Calculated properties

Q: What does transition-state theory with Eckart tunneling on PW6B95-D3(BJ)//ωB97X-D3(BJ) give for the gas-phase protolysis Ir(C2H4)2Cp + N2H4 → Ir(NH2NH)(C2H4)2 + CpH (remark: the same calculation in ωB97M-V missed its lab check on rates)?
A: The log10 of the rate constant in cm³ molecule⁻¹ s⁻¹ (100 °C, high-pressure limit) is -35.9, the log10 of the rate constant in cm³ molecule⁻¹ s⁻¹ (200 °C, high-pressure limit) is -31.5, the log10 of the rate constant in cm³ molecule⁻¹ s⁻¹ (300 °C, high-pressure limit) is -28.6 and the log10 of the rate constant in cm³ molecule⁻¹ s⁻¹ (400 °C, high-pressure limit) is -26.5.